Within PBEsol, Hg2SeS in P-4m2 is found to have a shear modulus (Hill average) of 14.42 GPa, a Young's modulus (Hill average) of 39.81 GPa, a highest zone-centre vibration of the computed cell of 254.1 cm⁻¹, an energy of mixing from HgS and HgSe in the F-43m structure of 4.963 meV/atom, a Poisson's ratio (Hill average) of 0.380 and a longitudinal speed of sound in a polycrystal of 3.093 km/s.